DFT results

Q: What does DFT-PBEsol give for brookite titanium(IV) oxide?
A: The longest distance from O to its first shell of neighbours is 2.052 Å.

Q: What does DFT-r2SCAN give for WMoO5 in Amm2 (+2.4% biaxial strain in the (001) plane)?
A: The longest distance from O to its first shell of neighbours is 2.480 Å and the strain normal to the (001) plane is -1.270 %.

Task: estimate the DFT-PBEsol result for Ru2SrBaO6 in Imm2 (uniaxial [010] strain of +3%).
Answer: longest distance from O to its first shell of neighbours 2.049 Å and mean transverse strain -0.770 %

Q: What does DFT-PBEsol give for Bi2Al4O9 in Pbam (-1% biaxial strain in the (001) plane)?
A: The longest distance from O to its first shell of neighbours is 2.168 Å and the strain normal to the (001) plane is 0.564 %.